Formula, Symmetry, System, Method, Remark, Result, lab value
Fe3Au, Pm-3m, -, PBEsol, -, density of states within about 0.2 eV of the Fermi level 0.960 states/eV per atom; mean Fermi velocity 3.608 10⁵ m/s; spin polarisation near the Fermi level -66.82 %; shear modulus (Hill average) 72.83 GPa; Young's modulus (Hill average) 193.3 GPa; elastic constant C11 236.4 GPa, -
Ni₃Ru₃Fe₂, Pmmm, -, PBE, -, density of states within about 0.2 eV of the Fermi level 1.087 states/eV per atom; spin polarisation near the Fermi level 1.78 %; largest spin moment on one atom 2.379 μB, -
PtTiSe₄, P3̄m1, -, optB88-vdW, -, density of states within about 0.2 eV of the Fermi level 0.278 states/eV per atom, -
WNb3, R-3m, on the lattice of WMo3, r2SCAN, -, density of states within about 0.2 eV of the Fermi level 0.950 states/eV per atom; mean Fermi velocity 6.453 10⁵ m/s, -
Sn₂MoS₂Se₄, P3̄m1, under 4.5 GPa, PBE, doubtful, density of states within about 0.2 eV of the Fermi level 0.185 states/eV per atom, -
FePd, Pm3̄m, fixed CoFe cell, r2SCAN, -, density of states within about 0.2 eV of the Fermi level 0.955 states/eV per atom; mean Fermi velocity 3.933 10⁵ m/s; spin polarisation near the Fermi level -80.93 %; largest spin moment on one atom 3.037 μB, "unstrained FePd (P4/mmm): ordered moment 2.9 μB (for Fe, neutron diffraction)"
SnSi₃C₂Ge₂, Cm, -, LDA, -, density of states within about 0.2 eV of the Fermi level 0.065 states/eV per atom, -
PbSi2CGe2, Imm2, on the lattice of SnSi2CGe2, PBEsol, -, density of states within about 0.2 eV of the Fermi level 0.033 states/eV per atom, -